{"formula": "trigonal SrSb2O6(10-11)/rhombohedral MgB9N(10-11) heterojunction", "xc": "r²SCAN+rVV10 with HSE06 band edges", "Ev(SrSb2O6) - Ev(MgB9N) [eV]": -3.00, "Ec(SrSb2O6) - Ec(MgB9N) [eV]": -0.502}
{"formula": "tetragonal AgYTe2(100)/tetragonal Ba2CaWO6(112) heterojunction", "xc": "r²SCAN+rVV10 with HSE06 band edges", "Ev(AgYTe2) - Ev(Ba2CaWO6) [eV]": 3.41, "Ec(AgYTe2) - Ec(Ba2CaWO6) [eV]": 0.606}